First-principles data

We ran HSE06 hybrid DFT on the (010) surface of GeSiN2O in Cm (9.0 Å film) and found that its CBM depth below vacuum is 4.2 eV.
We ran DFT (PBEsol) on the (11-20) face of rhombohedral ordered PbSe₀.₂Te₀.₈ in R-3m, rhombohedral (thickness t = 4.5 Å) and found that its CBM depth below vacuum is 3.6 eV.